{"formula": "BaCl2", "sg": "P-3m1", "xc": "optB88-vdW", "remark": "doubtful: it includes the strain energy of another functional's geometry", "energy relative to the Pnma structure [meV/atom]": 168.7}
{"formula": "cubic GeS", "sg": "Fm-3m", "xc": "DFT-LDA", "remark": "doubtful: it includes the strain energy of another functional's geometry", "energy relative to the Pnma structure [meV/atom]": 17.67}
{"formula": "cubic BiF3", "case": "initial symmetry P-43m", "xc": "PBE+D3(BJ)", "energy relative to the Pnma structure [meV/atom]": 233.6}
{"formula": "MnLiPO4", "sg": "Fdd2", "xc": "MACE-MPA-0 (machine-learned potential)", "remark": "not the ground state", "energy relative to the Pnma structure [meV/atom]": 42.30}
{"formula": "CaH2", "sg": "Fm-3m", "xc": "PET-MAD-S 1.6 (machine-learned potential)", "energy relative to the Pnma structure [meV/atom]": -1.68}
{"formula": "ZrTe", "sg": "P-6m2", "xc": "optB86b-vdW", "energy relative to the Pnma structure [meV/atom]": -29.34}
{"formula": "ZrSrO3", "sg": "Imma", "xc": "r2SCAN meta-GGA", "remark": "doubtful: it includes the strain energy of another functional's geometry", "energy relative to the Pnma structure [meV/atom]": 4.58}
{"formula": "PbF2", "sg": "Fm-3m", "case": "started as Aea2", "xc": "PET-MAD-S 1.6 (machine-learned potential)", "energy relative to the Pnma structure [meV/atom]": -7.26}